First-principles data

Ge on Zr's site next to a vacancy of O in monoclinic ZrO2 (P21/c) (charge -1, spin 1/2, on the O site with 3 Zr at a mean 2.09 Å, about C1 symmetry, nucleus: Zr with 6 O at 2.04 to 2.28 Å, 2.89 Å from the atom with the most spin) was studied in DD-PBE0 on HSE06 geometries (remark: the isotropic part is numerically unsure by about 3 MHz; the isotropic part lacks core polarization), where its isotropic hyperfine parameter a for zirconium-91 equals -17.6 MHz.
Within HSE06 hybrid DFT, a La substitutional on Zr in zircon (ZrSiO4) (charge 0, spin 1/2, about C1 symmetry, nucleus: Zr with 8 O at 2.05 to 2.31 Å, 2.11 Å from the atom with the most spin) (remark: the defect's images may have set the spin's place; the isotropic part is numerically unsure by about 3 MHz; the isotropic part lacks core polarization) is found to have an isotropic hyperfine parameter a for zirconium-91 of 11.3 MHz.
A W substitutional on Hf in ordered Hf0.5Zr0.5O2 (Pc, #7) (polar orthorhombic phase, Hf and Zr in alternate (001) planes, charge -1, spin 3/2, about C1 symmetry, nucleus: Zr with 7 O at 2.05 to 2.29 Å, 3.42 Å from the atom with the most spin) was studied in PBEsol on HSE06 geometries (remark: hardly checked against measurements for such a metal; the isotropic part is numerically unsure by about 3 MHz; the isotropic part lacks core polarization), where its isotropic hyperfine parameter a for zirconium-91 equals -4.75 MHz.